{"compound": "ScAlN₂(100) [Pmc2₁] [wurtzite (11-20)] grown on MoSe₂(0001) [P6₃/mmc]", "method": "r²SCAN+rVV10", "ideal work of separation (W_sep) [J/m2]": 0.55, "shortest interatomic distance across the interface [Å]": 3.02, "interface dipole (ID) [eV]": -0.83}